Calculated properties

rVV10 gives ScGeSbTe₄ (R3m) (under biaxial strain of -1.5% in the (0001) plane) an electronic DOS in a window of about ±0.2 eV centered on the Fermi energy of 0.110 states/eV per atom, a strain-induced change in total energy of 3.136 meV per atom and a mean in-plane normal stress in the tension-positive convention of -1.085 GPa.
r²SCAN+SOC predicts that CoMg (Pm-3m) has an electronic DOS in a window of about ±0.2 eV centered on the Fermi energy of 1.860 states/eV per atom, a maximum site-projected spin moment of 1.393 μB and a highest atom-resolved orbital moment m_L in absolute value of 0.152 μB.
DFT-PBEsol gives Nb₃Mo₂Co (P4/mmm) an electronic DOS in a window of about ±0.2 eV centered on the Fermi energy of 0.956 states/eV per atom, a Voigt–Reuss–Hill shear modulus of 62.55 GPa, a modulus of elasticity (Hill average) of 171.8 GPa, an elastic tensor component C11 of 370.8 GPa, an elastic tensor component C12 of 169.9 GPa and an elastic tensor component C13 of 143.6 GPa.
r²SCAN+rVV10 predicts that TaNi₆Sn (P4/mmm) has an electronic DOS in a window of about ±0.2 eV centered on the Fermi energy of 0.539 states/eV per atom.
WC gives ordered Mg₀.₅Zn₀.₅Ga₃ (P4/mmm) an electronic DOS in a window of about ±0.2 eV centered on the Fermi energy of 0.346 states/eV per atom.
DFT (LDA) predicts that RhTeS₂ (C2/m) (under biaxial strain of +2.4% in the (001) plane) has an electronic DOS in a window of about ±0.2 eV centered on the Fermi energy of 0.336 states/eV per atom and a mean magnitude of the group velocity on the Fermi surface of 5.523 10⁵ m/s.
BLYP gives NiSnO₂ (P6₃/mmc) (remark: not the ground state) an electronic DOS in a window of about ±0.2 eV centered on the Fermi energy of 0.622 states/eV per atom, a spin polarization near the Fermi level of 71.10 % and a maximum site-projected spin moment of 1.197 μB.
DFT-PBEsol gives Ta₂Nb₃CN₄ (P3m1) an electronic DOS in a window of about ±0.2 eV centered on the Fermi energy of 0.298 states/eV per atom, a Voigt–Reuss–Hill shear modulus of 215.9 GPa, a modulus of elasticity (Hill average) of 533.2 GPa, an elastic tensor component C11 of 598.3 GPa, an elastic tensor component C12 of 219.1 GPa and an elastic tensor component C13 of 142.2 GPa.